Calculated properties

| formula | symmetry | method | computed electronic band gap [eV] |
|---|---|---|---|
| TiMg₄N₄ | #63 | r²SCAN+rVV10 | 2.53 |